{"formula": "gaseous Pd(NH2)(hfac)⁻", "case": "doublet, anion of: amido(hexafluoroacetylacetonato)palladium", "xc": "ωB97X-D3(BJ)", "Pd–N distance [Å]": 2.004, "shortest central atom–ligand distance d(Pd–O) [Å]": 2.178, "longest Pd–O distance from the central atom to a ligand [Å]": 2.386, "N-Pd-O bond angle (min.) [degrees]": 112, "largest N–Pd–O bond angle [degrees]": 166, "O-Pd-O bond angle [degrees]": 82}